compound	case	theory	remark	Bader charge of W (ground state) [e]	Bader charge of W (with the core hole, counting its charge) [e]
adsorbate-free W(110)	surface W atom (bonded to H and 10 W, and to C and Ga of the adsorbate; 0.1 Å above the adsorbate-free surface's top heavy atom) beside reacted GaMe3 (split into CH3Ga (on W) and 2 × CH3 (on W)), coverage 0.88 per nm²	r2SCAN on r2SCAN+rVV10 geometries	other products may be lower	0.19	-0.40